Simulation summary

* W3SnS7Se in P3m1, No. 156: PET-OMat-S (machine-learned potential) (remark: doubtful: it includes the strain energy of another functional's geometry) heat of formation -0.5 eV/atom
* CsScTe2 in C2/c: DFT (r2SCAN) heat of formation -1.4 eV/atom
* CsNa2CeCl6 in R3, No. 146: DFT (r2SCAN) heat of formation -2.4 eV/atom
* NbWB in Cmcm, No. 63: DFT (r2SCAN) heat of formation -0.6 eV/atom